First-principles data

Al in I4/mmm, Ru substituting for Al, 3.12% Ru
functional: PBEsol+DMFT
largest lasting moment of a d shell in the paramagnet: 0.059 μB
largest instantaneous moment of a d shell: 1.426 μB

CdGeO3 perovskite in Pnma, (100) surface, 10.6 Å film
functional: r2SCAN+D3(BJ)-ATM
electron affinity: 4.54 eV